{"compound": "PtNi5Ir4", "space_group": "Amm2", "method": "SOGGA11", "density of states within about 0.2 eV of the Fermi level [states/eV per atom]": 1.529, "largest spin moment on one atom [μB]": 0.000}
{"compound": "CaHfS3 (calcium hafnium sulfide)", "space_group": "R-3", "method": "HSE06", "onset of strong absorption (10 per μm) [eV]": 3.514, "reflectance at 589 nm [%]": 18.75, "refractive index at 589 nm": 2.528, "extinction coefficient at 589 nm": 0.000, "refractive index at 193 nm": 2.333, "extinction coefficient at 193 nm": 1.129}
{"compound": "U2N2Te", "space_group": "P-3m1", "method": "r2SCAN", "energy of formation [eV per atom]": -1.61}
{"compound": "B2 lanthanum phosphide", "observed": "LaP (NaCl type, Fm-3m): formation enthalpy -72.2 kcal/mol", "method": "HSE06", "remark": "doubtful: it includes the strain energy of another functional's geometry", "energy of formation [eV per atom]": -1.35}
{"compound": "CoNi3Ag4", "space_group": "R3m", "method": "r2SCAN", "volume [Å³ per atom]": 14.1}
{"compound": "Ga4Pd3PtSr2", "space_group": "P-4m2", "method": "PBEsol+SOC", "density of states within about 0.2 eV of the Fermi level [states/eV per atom]": 0.588}
{"compound": "Al4NiCo5Ti2", "space_group": "I4/mmm", "method": "PET-OMat-S (machine-learned potential)", "bulk modulus [GPa]": 164}
{"compound": "Co6SiGe3", "space_group": "Cm", "system": "[001] axis strained uniaxially by -3.6%", "method": "r2SCAN", "energy relative to the unstrained cell [meV/atom]": 13.35, "uniaxial stress, positive in tension [GPa]": -9.751}
{"compound": "PtHfS4", "space_group": "P1", "method": "HSE06+D3(BJ)", "calculated band gap [eV]": 1.75}
{"compound": "Sb3AlN2As2", "space_group": "P3m1", "method": "B3LYP", "calculated band gap [eV]": 1.01}
{"compound": "Si2HCl5", "space_group": "P21/c", "system": "[001] axis strained uniaxially by +2.4%", "method": "PBE0", "calculated band gap [eV]": 6.87}
{"compound": "ZnMg2Li9O3", "space_group": "P-3m1", "method": "HSE06", "remark": "doubtful: it includes the strain energy of another functional's geometry", "energy of formation [eV per atom]": -0.80}